Simulation summary

Crystal; Theory; Remark; Result
4H SiC(11-20) covered by Nb₃Pt(100); r²SCAN+rVV10 with HSE06 band edges; this method failed a lab check: a barrier's change between two metals on one substrate; "electron barrier 1.68 eV; hole barrier 1.47 eV"
GaN/In₀.₁₂₅Al₀.₇₅Ga₀.₁₂₅N interface grown on GaN(0001); HSE06+SOC; -; "electron barrier from the first layer into the second 0.494 eV; theoretical first layer's gap 3.223 eV; theoretical second layer's gap 4.084 eV"